DFT results

Crystal, Symmetry, System, Functional, Remark, Bulk modulus [GPa], expt.
2H-SiGe, -, -, GGA-PBEsol, -, 82, -
CoFeNi2, P4mm, -, MACE-MPA-0 (machine-learned potential), -, 182, -
PbSe, I4/mmm, -, LDA, -, 60, PbSe (Fm-3m): bulk modulus 54.1 GPa (298 K)
wurtzite GaP, P63mc, -, GGA-PBE, -, 76, "GaP (zincblende, F-43m): bulk modulus 88.2 GPa (ultrasonic)"
TiWRu2, P4/mmm, -, PET-MAD-S 1.6 (machine-learned potential), -, 214, -
TaSiC2, P6_3mc, -, PET-MAD-S 1.6 (machine-learned potential), -, 207, -
PdPtTe2, P-3m1, -, PET-OMat-S (machine-learned potential), -, 97, -
Ta3Mo3ZnGe, R3, -, PET-OMAD-S (machine-learned potential), -, 204, -
MgAg2SiTe4, Ama2, -, SevenNet-0 (machine-learned potential), doubtful: it relaxed to a cell whose proportions differ from the given one's by over 8%, 38, -
K4Ag2AsBi, Amm2, -, PET-MAD-S 1.6+D3(BJ) (machine-learned potential), -, 21, -
GeSnO2, P4mm, -, rev-vdW-DF2, -, 44, -
O3-NaCoO2, R-3m, -, MACE-MPA-0+D3(BJ) (machine-learned potential), -, 107, -
MgCdSe2, P3m1, -, PET-OMAD-S (machine-learned potential), -, 47, -
MgCd3S2Te2, P3m1, -, PET-OMAD-S (machine-learned potential), -, 48, -
Al2HgSn, Cm, -, MACE-MPA-0 (machine-learned potential), doubtful, 55, -
RuFe2Pd, P4/mmm, -, MACE-MPA-0 (machine-learned potential), not the ground state, 167, -
W2Mo3N5, P-6m2, -, MACE-MPA-0 (machine-learned potential), -, 441, -
CSi5, I-4m2, -, GGA-PBEsol, -, 114, -
MnNi4, R-3m, -, MEAM (force field), -, 174, -
MgZn3Se4, Pmm2, -, GGA-PBE, -, 54, -
CaPb3, Pm-3m, constrained to the LaPb3 lattice, LDA, -, 42, -
VMoZn6, P4/mmm, -, PET-MAD-S 1.6 (machine-learned potential), -, 134, -
AgAl7, R-3m, -, EAM (force field), -, 84, -
Fe2Au3, I4/mmm, -, EAM (force field), -, 160, -
HfTiNiSi2, I-4m2, -, SevenNet-l3i5 (machine-learned potential), -, 138, -
Cu4SiP10, R3m, -, MACE-MPA-0 (machine-learned potential), -, 76, -
ScAlO3, C2/m, -, MACE-MPA-0+D3(BJ) (machine-learned potential), -, 170, "ScAlO3 (orthorhombic perovskite, Pnma): bulk modulus 218 GPa (298 K)"
delafossite AgInO2, R-3m, -, PET-OMat-S (machine-learned potential), -, 106, -
Ti2Mo4Co7, R3m, -, MACE-MPA-0 (machine-learned potential), -, 202, -
InAl5P6, P3m1, -, PET-OMAD-S+D3(BJ) (machine-learned potential), -, 84, -
HfPtGe, F-43m, on the lattice of TiPtGe, GGA-PBEsol, -, 251, -
fcc copper, -, -, GGA-PBEsol, -, 166, "bulk modulus 140 GPa (293 K, soft)"